Simulation summary

Q: What does r2SCAN molecular dynamics give for the recoil ejection of HfCl from the surface of Cl-modified hydroxylated m-HfO2(-111) (2.3 terminal + 2.3 bridging OH/nm², 3.1 OH/nm² replaced by Cl) (Hf at z_top − 2.51 Å (z_top = highest atom), HfCl kicked as one unit along the outward normal with its shared ligands, bonded to the surface via 6 Hf-O, 1 Hf-Cl and 1 Cl-Hf, A = 1.31 nm², T = 0 K, 24.47 eV recoil, single trajectory, fragment = kicked atoms + ligands that went with them − any that came off)?
A: The Δz(t = 95.8 fs) of the outgoing fragment is 3.54 angstrom, the Δz(t = 115.3 fs) of the outgoing fragment is 4.03 angstrom, the Δz(t = 137.8 fs) of the outgoing fragment is 4.53 angstrom, the Δz(t = 161.8 fs) of the outgoing fragment is 5.03 angstrom, the Δz(t = 187.3 fs) of the outgoing fragment is 5.52 angstrom and the Δz(t = 214.3 fs) of the outgoing fragment is 6.03 angstrom.

Task: estimate the PBEsol on rescaled r2SCAN geometries result for a free-standing 0.79 nm diameter [110] nanowire of TaC in Fm-3m (14 atoms per repeat, as Ta7C7) (remark: functionals differ widely on its moments).
Answer: g(EF), electronic density of states per atom at the Fermi level 0.848 states/(eV atom)